According to r2SCAN+rVV10, ordered Sc$_{0.4}$In$_{0.2}$Al$_{0.4}$N in No. 71 has a calculated band-gap energy of 1.83 eV.
According to GFN1-xTB (tight binding), Co$_2$IrNiSi$_8$ in No. 12 has a Hill shear modulus of 28.77 GPa, an E$_{Hill}$ of 80.81 GPa, a Poisson's ratio ν$_H$ in the Hill approximation of 0.404, an isotropic aggregate V$_P$ of 5.638 km s⁻¹, an isotropic aggregate V$_S$ of 2.260 km s⁻¹ and a Debye temperature from elastic wave velocities of 312.0 K.
According to PBEsol, CsCl-type BrRb in No. 221 (uniaxial [110] strain of +2.25%, laterally clamped) has a minimum optical phonon frequency ω$_{min}$ at the Γ point (imaginary modes negative) of 64.47 1/cm.
At the PBE+D3(BJ) level, Mo2S3Te in Pmn21 shows a bulk modulus of 57 GPa.
At the PBE level, BiCoPbPd in No. 38 shows a maximum site-projected spin moment of 1.310 μ_B.
At the PET-OMat-S (machine-learned potential) level, BIn$_2$Sb$_3$ in No. 119 shows an E$_{form}$ of 0.26 eV per atom.
At the PBEsol level, ordered PbTi$_{0.5}$Hf$_{0.5}$O$_3$ in No. 38 (remark: doubtful) shows an atomic volume of 13.2 Å3/atom.
At the PBE level, AlGa$_2$N$_4$Y in No. 6 (remark: without LO-TO splitting) shows a highest Γ-point phonon frequency of 695 1/cm.